[MACE-MPA-0 (machine-learned potential)] Ir7Ni2 [No. 162]: formation energy per atom = 0.03 eV/atom
[MS1] ordered Sn0.4375Ge0.4375Si0.125 [No. 156] (remark: doubtful: it includes the strain energy of another functional's geometry): formation energy per atom = 0.10 eV/atom
[DFT-PBEsol] Cr2Ru [No. 164] (remark: doubtful): formation energy per atom = 0.17 eV/atom
[DFT (LDA)] C10Cl4N4S4 [No. 14] (remark: doubtful: it includes the strain energy of another functional's geometry): formation energy per atom = 0.04 eV/atom